First-principles data

r2SCAN on HSE06 geometries gives a complex of Y at the Al position and Mg at the Al position in AlN (charge +1, spin 1, about C1 symmetry, nucleus: N with 3 Al at 1.90 to 1.94 Å and 1 Mg at 2.11 Å, 3.09 Å from the atom with the most spin) a C_Q(¹⁴N) of 4.46 MHz and a spin-up minus spin-down electron count in the atom's Voronoi cell of 0.589 electrons.
r2SCAN on HSE06 geometries gives a complex of antisite N on the B sublattice and Be at the B position in h-BN (at the measured lattice, charge 0, spin 1/2, about Cs symmetry, nucleus: N with 3 N at 1.34 to 1.40 Å, part of the defect and with the most spin) a C_Q(¹⁴N) of -5.97 MHz and a spin-up minus spin-down electron count in the atom's Voronoi cell of 0.437 electrons.
r2SCAN on HSE06 geometries gives a complex of Mn at the Ga position and F at the N position in GaN (charge +2, spin 2, about Cs symmetry, nucleus: N with 1 Mn at 1.92 Å and 3 Ga at 1.97 to 1.98 Å, 1.92 Å from the atom with the most spin) a C_Q(¹⁴N) of 0.86 MHz and a spin-up minus spin-down electron count in the atom's Voronoi cell of -0.037 electrons.